Computed values

transition-state theory with Eckart tunneling on r²SCAN-D4//ωB97X-D3(BJ) predicts that the gas-phase protolysis NbCl5 + HN(CH3)2 → Nb(N(CH3)2)Cl4 + HCl (remark: the same calculation in ωB97M-V missed its lab check on rates) has a log10 of the rate constant in cm³ molecule⁻¹ s⁻¹ (100 °C, high-pressure limit) of -18.6, a log10 of the rate constant in cm³ molecule⁻¹ s⁻¹ (200 °C, high-pressure limit) of -17.7, a log10 of the rate constant in cm³ molecule⁻¹ s⁻¹ (300 °C, high-pressure limit) of -17.0 and a log10 of the rate constant in cm³ molecule⁻¹ s⁻¹ (400 °C, high-pressure limit) of -16.5.
transition-state theory with Eckart tunneling on ωB97M-V//ωB97X-D3(BJ) gives gas-phase ligand exchange between Nb(CH$_3$O)$_5$ and SiH$_2$Cl$_2$ to form Nb(CH$_3$O)$_4$Cl and SiH$_2$ClOCH$_3$ (remark: not checked against measurements; a lower saddle may exist; overstated, as the saddle lies below the reactants) a log10 of the rate constant in cm³ molecule⁻¹ s⁻¹ (100 °C, high-pressure limit) of -14.2, a log10 of the rate constant in cm³ molecule⁻¹ s⁻¹ (200 °C, high-pressure limit) of -14.6, a log10 of the rate constant in cm³ molecule⁻¹ s⁻¹ (300 °C, high-pressure limit) of -14.9 and a log10 of the rate constant in cm³ molecule⁻¹ s⁻¹ (400 °C, high-pressure limit) of -15.0.
transition-state theory with Eckart tunneling on ωB97M-V//ωB97X-D3(BJ) gives the gas-phase silylation Zn(C2H5)2 + Si2H6 → Zn(C2H5)(SiH3) + SiH3CH2CH3 (remark: not checked against measurements) a log10 of the rate constant in cm³ molecule⁻¹ s⁻¹ (100 °C, high-pressure limit) of -34.4, a log10 of the rate constant in cm³ molecule⁻¹ s⁻¹ (200 °C, high-pressure limit) of -30.3, a log10 of the rate constant in cm³ molecule⁻¹ s⁻¹ (300 °C, high-pressure limit) of -27.6 and a log10 of the rate constant in cm³ molecule⁻¹ s⁻¹ (400 °C, high-pressure limit) of -25.7.
transition-state theory with Eckart tunneling on ωB97M-V//ωB97X-D3(BJ) predicts that gas-phase ligand exchange between WCl$_6$ and AlH(CH$_3$)$_2$ to form WHCl$_5$ and Al(CH$_3$)$_2$Cl (remark: not checked against measurements) has a log10 of the rate constant in cm³ molecule⁻¹ s⁻¹ (100 °C, high-pressure limit) of -16.1, a log10 of the rate constant in cm³ molecule⁻¹ s⁻¹ (200 °C, high-pressure limit) of -15.6, a log10 of the rate constant in cm³ molecule⁻¹ s⁻¹ (300 °C, high-pressure limit) of -15.2 and a log10 of the rate constant in cm³ molecule⁻¹ s⁻¹ (400 °C, high-pressure limit) of -14.9.
transition-state theory with Eckart tunneling on ωB97M-V//ωB97X-D3(BJ) gives the gas-phase protolysis Ni(CH2CHCH2)Cp + CH3OH → Ni(CH2CHCH2)(CH3O) + CpH (remark: this method missed its lab check on rates) a log10 of the rate constant in cm³ molecule⁻¹ s⁻¹ (100 °C, high-pressure limit) of -27.3, a log10 of the rate constant in cm³ molecule⁻¹ s⁻¹ (200 °C, high-pressure limit) of -24.1, a log10 of the rate constant in cm³ molecule⁻¹ s⁻¹ (300 °C, high-pressure limit) of -22.4 and a log10 of the rate constant in cm³ molecule⁻¹ s⁻¹ (400 °C, high-pressure limit) of -21.1.
transition-state theory with Eckart tunneling on r²SCAN-D4//ωB97X-D3(BJ) gives the gas-phase metathesis of TiCl$_4$ with SiH$_3$N(CH$_3$)$_2$ to form Ti(N(CH$_3$)$_2$)Cl$_3$ and SiH$_3$Cl (remark: not checked against measurements) a log10 of the rate constant in cm³ molecule⁻¹ s⁻¹ (100 °C, high-pressure limit) of -21.3, a log10 of the rate constant in cm³ molecule⁻¹ s⁻¹ (200 °C, high-pressure limit) of -20.1, a log10 of the rate constant in cm³ molecule⁻¹ s⁻¹ (300 °C, high-pressure limit) of -19.3 and a log10 of the rate constant in cm³ molecule⁻¹ s⁻¹ (400 °C, high-pressure limit) of -18.7.
transition-state theory with Eckart tunneling on ωB97M-V//ωB97X-D3(BJ) gives the gas-phase reaction of Ru(CH$_2$CHCHCH$_2$)(CO)$_2$ with SiH$_2$Cl$_2$ giving the oxidative-addition product RuH(CH$_2$CHCHCH$_2$)(SiHCl$_2$)(CO)$_2$ (remark: this method missed its lab check on rates; a far lower saddle may exist; may be far slower at low pressure) a log10 of the rate constant in cm³ molecule⁻¹ s⁻¹ (100 °C, high-pressure limit) of -17.9, a log10 of the rate constant in cm³ molecule⁻¹ s⁻¹ (200 °C, high-pressure limit) of -17.3, a log10 of the rate constant in cm³ molecule⁻¹ s⁻¹ (300 °C, high-pressure limit) of -16.9 and a log10 of the rate constant in cm³ molecule⁻¹ s⁻¹ (400 °C, high-pressure limit) of -16.6.
transition-state theory with Eckart tunneling on CCSD(T)//ωB97X-D3(BJ) gives gas-phase abstraction from SiH(CH$_3$)$_3$ by OH to form SiH(CH$_2$)(CH$_3$)$_2$ and H$_2$O (remark: this method's rates of abstraction were about tenfold off measurements) a log10 of the rate constant in cm³ molecule⁻¹ s⁻¹ (100 °C, high-pressure limit) of -13.6, a log10 of the rate constant in cm³ molecule⁻¹ s⁻¹ (200 °C, high-pressure limit) of -13.3, a log10 of the rate constant in cm³ molecule⁻¹ s⁻¹ (300 °C, high-pressure limit) of -13.1 and a log10 of the rate constant in cm³ molecule⁻¹ s⁻¹ (400 °C, high-pressure limit) of -13.0.
transition-state theory with Eckart tunneling on PW6B95-D3(BJ)//ωB97X-D3(BJ) gives the gas-phase silylation Ir(EtCp)(cod) + SiH4 → Ir(SiH3)(cod) + EtCpH (EtCpH: 1-ethylcyclopentadiene, cod: 1,5-cyclooctadiene) (remark: not checked against measurements) a log10 of the rate constant in cm³ molecule⁻¹ s⁻¹ (100 °C, high-pressure limit) of -34.2, a log10 of the rate constant in cm³ molecule⁻¹ s⁻¹ (200 °C, high-pressure limit) of -28.6, a log10 of the rate constant in cm³ molecule⁻¹ s⁻¹ (300 °C, high-pressure limit) of -25.9 and a log10 of the rate constant in cm³ molecule⁻¹ s⁻¹ (400 °C, high-pressure limit) of -24.0.
transition-state theory with Eckart tunneling on r²SCAN-D4//ωB97X-D3(BJ) gives gas-phase ligand exchange between MoCl$_5$ and BH$_3$ to form MoHCl$_4$ and BH$_2$Cl (remark: not checked against measurements; in ωB97M-V at 300 °C it's limited by collisions, so only an upper bound; overstated, as the saddle lies below the reactants) a log10 of the rate constant in cm³ molecule⁻¹ s⁻¹ (100 °C, high-pressure limit) of -9.3, a log10 of the rate constant in cm³ molecule⁻¹ s⁻¹ (200 °C, high-pressure limit) of -9.7, a log10 of the rate constant in cm³ molecule⁻¹ s⁻¹ (300 °C, high-pressure limit) of -10.2 and a log10 of the rate constant in cm³ molecule⁻¹ s⁻¹ (400 °C, high-pressure limit) of -10.5.
transition-state theory with Eckart tunneling on PW6B95-D3(BJ)//ωB97X-D3(BJ) predicts that the homogeneous gas reaction RuO$_4$ + H$_2$O → RuO$_3$(OH)$_2$ (addition route) (remark: not checked against measurements; may be far slower at low pressure) has a log10 of the rate constant in cm³ molecule⁻¹ s⁻¹ (100 °C, high-pressure limit) of -31.1, a log10 of the rate constant in cm³ molecule⁻¹ s⁻¹ (200 °C, high-pressure limit) of -27.2, a log10 of the rate constant in cm³ molecule⁻¹ s⁻¹ (300 °C, high-pressure limit) of -24.7 and a log10 of the rate constant in cm³ molecule⁻¹ s⁻¹ (400 °C, high-pressure limit) of -22.8.
transition-state theory with Eckart tunneling on r²SCAN-D4//ωB97X-D3(BJ) predicts that the gas-phase abstraction NbCl5 + H → NbCl4 + HCl (remark: not checked against measurements) has a log10 of the rate constant in cm³ molecule⁻¹ s⁻¹ (100 °C, high-pressure limit) of -9.1, a log10 of the rate constant in cm³ molecule⁻¹ s⁻¹ (200 °C, high-pressure limit) of -9.2, a log10 of the rate constant in cm³ molecule⁻¹ s⁻¹ (300 °C, high-pressure limit) of -9.3 and a log10 of the rate constant in cm³ molecule⁻¹ s⁻¹ (400 °C, high-pressure limit) of -9.3.
transition-state theory with Eckart tunneling on r²SCAN-D4//ωB97X-D3(BJ) predicts that the gas-phase protolysis SiH2Cl2 + (CH3)3CNH2 → SiHCl2NHC(CH3)3 + H2 (remark: the same calculation in ωB97M-V missed its lab check on rates) has a log10 of the rate constant in cm³ molecule⁻¹ s⁻¹ (100 °C, high-pressure limit) of -30.7, a log10 of the rate constant in cm³ molecule⁻¹ s⁻¹ (200 °C, high-pressure limit) of -27.6, a log10 of the rate constant in cm³ molecule⁻¹ s⁻¹ (300 °C, high-pressure limit) of -25.5 and a log10 of the rate constant in cm³ molecule⁻¹ s⁻¹ (400 °C, high-pressure limit) of -24.0.
transition-state theory with Eckart tunneling on PW6B95-D3(BJ)//ωB97X-D3(BJ) predicts that the gas-phase protolysis Ru(C2H5)Cp(CO)2 + H2O2 → Ru(OOH)Cp(CO)2 + C2H6 (remark: the same calculation in ωB97M-V missed its lab check on rates) has a log10 of the rate constant in cm³ molecule⁻¹ s⁻¹ (100 °C, high-pressure limit) of -41.3, a log10 of the rate constant in cm³ molecule⁻¹ s⁻¹ (200 °C, high-pressure limit) of -35.7, a log10 of the rate constant in cm³ molecule⁻¹ s⁻¹ (300 °C, high-pressure limit) of -31.9 and a log10 of the rate constant in cm³ molecule⁻¹ s⁻¹ (400 °C, high-pressure limit) of -29.3.
transition-state theory with Eckart tunneling on r²SCAN-D4//ωB97X-D3(BJ) gives the ligand-exchange pathway from TiI4 + SiH2Cl2 to TiHI3 + SiHCl2I in the gas phase (remark: not checked against measurements) a log10 of the rate constant in cm³ molecule⁻¹ s⁻¹ (100 °C, high-pressure limit) of -30.3, a log10 of the rate constant in cm³ molecule⁻¹ s⁻¹ (200 °C, high-pressure limit) of -27.0, a log10 of the rate constant in cm³ molecule⁻¹ s⁻¹ (300 °C, high-pressure limit) of -24.8 and a log10 of the rate constant in cm³ molecule⁻¹ s⁻¹ (400 °C, high-pressure limit) of -23.3.
transition-state theory with Eckart tunneling on CCSD(T)//ωB97X-D3(BJ) predicts that the homogeneous gas reaction WOCl$_4$ + BH$_3$ → WH(BH$_2$O)Cl$_4$ (addition route) (remark: not checked against measurements; may be far slower at low pressure; its basis overbinds saddles with such heavy atoms, so the barrier is probably too low) has a log10 of the rate constant in cm³ molecule⁻¹ s⁻¹ (100 °C, high-pressure limit) of -14.5, a log10 of the rate constant in cm³ molecule⁻¹ s⁻¹ (200 °C, high-pressure limit) of -14.1, a log10 of the rate constant in cm³ molecule⁻¹ s⁻¹ (300 °C, high-pressure limit) of -13.8 and a log10 of the rate constant in cm³ molecule⁻¹ s⁻¹ (400 °C, high-pressure limit) of -13.6.